DFT results

Compound & Symmetry & Case & Theory & Remark & Result \\
\hline
AlCo3 & Pm-3m & - & SCAN & - & total magnetic moment per atom 1.12 μ_B/atom \\
AgNaIn$_2$Se$_4$ & I-42m, tetragonal & - & DFT (PBEsol) & without LO-TO splitting & highest Γ-point phonon frequency 216 1/cm \\
VFePdNi & P2/m, monoclinic & fixed MnFePdNi cell & PBEsol+SOC & - & density of states within about 0.2 eV of the Fermi energy 1.020 states/eV per atom; largest atomic spin magnetic moment 2.540 μB; highest atom-resolved orbital moment m$_L$ in absolute value 0.053 μB \\
Sr$_2$NiCuP$_2$ & P-6m2, hexagonal & - & DFT (PBEsol) & without LO-TO splitting & highest Γ-point phonon frequency 311 1/cm \\